| Formula | Symmetry | System | Method | Remark | Result |
|---|---|---|---|---|---|
| tetragonal LaAu2Zn2 | I4/mmm | - | r²SCAN | - | volume per atom 20.9 Å^3/atom |
| Ba3PbMg2F12 | Amm2 | - | GAM | doubtful: it includes the strain energy of another functional's geometry | alloy formation enthalpy from the I4/mmm parent compounds Ba2MgF6 and Pb2MgF6 -14.57 meV/atom |
| orthorhombic Rh2Sb (100) surface | Pnma | 8.5 Å thin film | r²SCAN | - | specific surface energy 1.27 J/m2 |
| monoclinic V3Co7 (100) surface | C2/m | 6.2 Å thin film | r²SCAN | doubtful | ⟨d_NN⟩ 2.395 Å; vertical distance between the film's topmost and bottommost nuclei 4.823 Å; shortest interatomic distance 2.373 Å |